With r2SCAN+rVV10, we obtain for C₈H₇N₃ (P2₁/c) an average QTAIM atomic volume of C of 10.1 Å³, an average QTAIM atomic volume of H of 5.8 Å³ and an average QTAIM atomic volume of N of 14.4 Å³.

Calculations on AuCu₂Pt (Fm-3m) with r2SCAN yield a reflectance at a wavelength of 450 nm of 52 %, a reflectance at a wavelength of 550 nm of 60 %, a reflectance at a wavelength of 633 nm of 65 % and a reflectance at a wavelength of 650 nm of 65 %.

With r2SCAN, we obtain for Zn₃Pd₄Sc₂ (C2/m) an ε′(633 nm) of -6.2 and an imaginary part of the dielectric constant at a wavelength of 633 nm of 17.

Calculations on Nb₄Ta₄Mn₄MgO₂₄ (P2) with r2SCAN+U yield a net magnetization of 0.00 Bohr magnetons per atom.

Calculations on Pt₈Ru₂Ni (C2/m) with r2SCAN yield a density of electronic states at εF of 1.15 per eV per atom.

Calculations on Sn3TeSeS (P21/m) with r2SCAN+rVV10 yield an average volume per atom of 28.4 Å3/atom.

Calculations on Ti2NbSi (Cmcm) with r2SCAN (remark: metallic, and in good metals electrons carry most of the heat) yield a Wiedemann–Franz estimate of κe at room temperature of 18 W m⁻¹ K⁻¹, a bulk-to-shear modulus ratio of 2.04, a longitudinal acoustic velocity of 6.85 km s⁻¹, a shear-wave speed cs of 3.73 km s⁻¹, a mean sound speed of 4.16 km s⁻¹, a Debye temperature TD of 489 K and a κL,min of 1.2 W m⁻¹ K⁻¹.

Calculations on C3H9AsN6O4 (P-1) with r2SCAN+rVV10 yield a second-order elastic constant C11 of 32.2 GPa, a second-order elastic constant C12 of 21.3 GPa, a second-order elastic constant C13 of 19.9 GPa, a second-order elastic constant C22 of 47.5 GPa, a second-order elastic constant C23 of 24.0 GPa and a second-order elastic constant C33 of 44.9 GPa.

Calculations on RhIrZnGe (F-43m) with r2SCAN yield a shear modulus of elasticity of 57.5 GPa, a Young modulus of 159 GPa, a Poisson's coefficient ν of 0.38, a volumetric mass density of 13.2 g/cm3, an incompressibility K of 225 GPa and a universal elastic anisotropy index of 0.18.

Calculations on the 193Ir Mössbauer spectrum of Mg2Ni3Ir (P63/mmc) with r2SCAN yield an isomeric shift of iridium referred to Ir metal of 1.27 mm/s.

Calculations on Nb₂TaTi₅ (Cm) with r2SCAN yield a DOS(EF) (with SOC) of 1.22 per eV per atom and an E_coh (SOC) of 5.34 eV atom⁻¹.

Calculations on Ca3LaPd8 (R3m) with r2SCAN yield a mean net atomic charge of Ca from Bader analysis of 1.36 e, a mean net atomic charge of La from Bader analysis of 1.48 e and a mean net atomic charge of Pd from Bader analysis of -0.70 e.

Calculations on PdTlBr₃ (C2/c) with r2SCAN+rVV10 yield a mean net atomic charge of Tl from Bader analysis of 0.71 e, a mean net atomic charge of Pd from Bader analysis of 0.47 e and a mean net atomic charge of Br from Bader analysis of -0.40 e.

With r2SCAN+rVV10, we obtain for GdKFr₂I₆ (Fm-3m) an average volume per atom of 49.7 Å3/atom.

With r2SCAN, we obtain for Ga₂Sr₅ (C2/c) a worst-axis resistivity scaling figure of merit ρ0 × λ of 103 ×10⁻¹⁶ Ω m² and a current spin polarization of 71 %.

Calculations on Zn₂AgCo (P4/mmm) with r2SCAN yield a perceptual lightness L* of 84, a CIELAB a* of -2, a CIELAB b* (+ yellow, − blue) of 10 and a CIE 1976 a,b chroma of 10.